## ordered Sr2MgSb0.5As1.5 [Cm, No. 8]
r²SCAN results
average distance d_avg from Sb to the 2 nearest atoms: 2.963 angstrom
average distance d_avg from As to the 2 nearest atoms: 2.718 angstrom

## InAlB2SbP3 [Pmm2]
r²SCAN results
average distance d_avg from Sb to the 2 nearest atoms: 2.382 angstrom